First-principles data

Q: What does r²SCAN give for the coincidence interface of B20 CoSi(001) with N-terminated TiN(111) (surface cell ratio 6:15, misorientation 0°, ε1 = 1.5% and ε2 = -2.4% in TiN) (remark: not checked against measurements; an idealized interface; the interface was relaxed in a higher electronic state; its electronic or magnetic state is unsure)?
A: The work of separation for cleavage within the CoSi, with its interfacial layer left attached is 3.31 J/m^2.

Q: What does GGA-PBEsol give for the coincidence interface of B20 CoSi(001) with bcc Ta(110) (commensurate 6:15 supercell, rotated 1°, with Ta strained 2.7%/-3.2%) (remark: not checked against measurements; an idealized interface; the interface was relaxed in a higher electronic state; its electronic or magnetic state is unsure)?
A: The work of separation for cleavage within the CoSi, with its interfacial layer left attached is 3.67 J/m^2.